Computed values

1. rearranged bare-surface C54-TiSi₂(001) with 3.8 Br atoms per nm² adsorbed, 1.57 nm² surface cell: r2SCAN+rVV10 (remark: a rebuilt layer, which a real surface needn't reach) surface work function 5.21 eV, work function change relative to the unmodified surface 0.71 eV
2. hexagonal Re [P6₃/mmc], freestanding (101̄1) thin film (t = 0.63 nm), 6-atomic-layer slab, Re-terminated on both sides with an unrelaxed first interlayer spacing of 0.35 Å: PBEsol on rescaled r2SCAN geometries (remark: this method missed its lab check on elements' work functions) WF 5.07 eV
3. cubic AlMo₃ [Pm3̄n], free-standing wire, 0.97 nm across and running along [100],, 24 atoms/cell, cell formula Al₆Mo₁₈: PBEsol on rescaled r2SCAN geometries (remark: this method missed its lab check on elements' work functions) WF 4.23 eV
4. initially bare ZrN(100), after adsorbing 1.2 Br per nm², 0.84 nm² cell: r2SCAN+rVV10 surface work function 3.61 eV, work function change relative to the unmodified surface 1.32 eV
5. tetragonal Pt₂Si [I4/mmm], freestanding (112) thin film (t = 1.43 nm), 7-atomic-layer-thick film: PBEsol on rescaled r2SCAN geometries (remark: this method missed its lab check on elements' work functions) WF 5.35 eV
6. Al3Hf [I4/mmm], free-standing 0.77 nm diameter [001] nanowire, D022 structure, 24 atoms per repeat, as Al18Hf6: RPBE on rescaled r2SCAN geometries (remark: this method missed its lab check on elements' work functions; partly reconstructed from the ideal cut) WF 3.67 eV
7. W(110) + 7.1 S/nm² (adsorbed on the bare surface), 0.85 nm² surface cell: r2SCAN+rVV10 (remark: this method missed its lab check on level shifts) surface work function 4.95 eV, work function change relative to the unmodified surface 0.01 eV
8. ZrSi2 [Cmcm], free-standing 1.19 nm thick (110) film, 20 atomic layers, both faces Si-terminated and cut 0.37 Å above the next Si layer: RPBE on rescaled r2SCAN geometries (remark: this method missed its lab check on elements' work functions) WF 4.85 eV
9. bare VN(100), 0.67 nm² cell: r2SCAN+rVV10 (remark: its electronic state is in doubt) surface work function 3.64 eV
10. CH₃ adsorbed on the θ-phase CuAl₂ (101) surface, Al/Cu-terminated, surface cell area 1.41 nm²: rev-vdW-DF2 (remark: the surface itself rearranges; at best metastable in rev-vdW-DF2; may be far too high, as forms that rebuild the surface were set aside) φ (coverage 10.7 nm⁻²) 4.43 eV
11. cubic TaN(100) + 10.4 H/nm² (adsorbed on the bare surface), 0.77 nm² surface cell: rev-vdW-DF2//r2SCAN+rVV10 (remark: a rebuilt layer, which a real surface needn't reach; the slab may be too thin; the starting surface has a lower form) surface work function 4.02 eV, work function change relative to the unmodified surface 0.51 eV
12. orthorhombic NiSi [Pnma], freestanding (010) thin film (t = 3 nm), 18 layers of atoms, upper face decorated with ordered hydrogen adatoms at an areal density of 3.5 nm⁻²: DFT (r2SCAN) (remark: this method missed its lab check on elements' work functions) WF (avg. of top and bottom faces) 4.81 eV